Calculated properties

formula & space group & functional & result \\
\hline
LiGdS2 & R-3m & r²SCAN & energy offset ΔE to the next same-spin valence band 0.10 eV \\
orthorhombic ScPd$_{5}$Pt$_{6}$ & Immm, #71 & r²SCAN & Sc-3d N(E$_{F}$) per eV per Sc atom 0.16; Pd-4d N(E$_{F}$) per eV per Pd atom 1.28; Pt-5d N(E$_{F}$) per eV per Pt atom 1.34 \\